Compound & Space group & Case & Functional & Remark & Result \\
\hline
wurtzite GaN & P63mc & F atom occupying a N lattice site paired with a Cd atom occupying a Ga lattice site, charge +1, Cs symmetry, atom: the defect's F, with 3 Ga and 1 Cd as neighbours & HSE06 at r2SCAN's lattice & - & single-atom (Einstein) wavenumber (stiffest axis, with all other atoms held) 280 cm-1 \\
HfZrO4 & Pc & Y atom occupying a Hf lattice site paired with a N atom occupying an O lattice site, polar orthorhombic phase, Hf and Zr in alternate (001) planes, charge +3, at a 3-fold site of O, C1 symmetry, atom: the defect's N, with 2 O, 2 Zr and 1 Y as neighbours & r2SCAN meta-GGA & - & single-atom (Einstein) wavenumber (stiffest axis, with all other atoms held) 897 cm-1; single-atom (Einstein) wavenumber (middle axis, with all other atoms held) 795 cm-1; single-atom (Einstein) wavenumber (softest axis, with all other atoms held) 436 cm-1 \\
θ-Al2O3 & C2/m & N on O's site next to a vacancy of Al, charge +4, at a 3-fold site of O, Cs symmetry, atom: the defect's N, with 3 O as neighbours & r2SCAN meta-GGA & the structure may be metastable in r2SCAN & single-atom (Einstein) wavenumber (stiffest axis, with all other atoms held) 1227 cm-1; single-atom (Einstein) wavenumber (middle axis, with all other atoms held) 1222 cm-1; single-atom (Einstein) wavenumber (softest axis, with all other atoms held) 663 cm-1 \\
3C-SiC & F-43m & B on Si's site next to N on C's site, 3C polytype, charge 0, C3v symmetry, atom: the defect's B, with 3 C as neighbours & RPBE at r2SCAN's lattice & - & single-atom (Einstein) wavenumber (stiffest axis, with all other atoms held) 732 cm-1 \\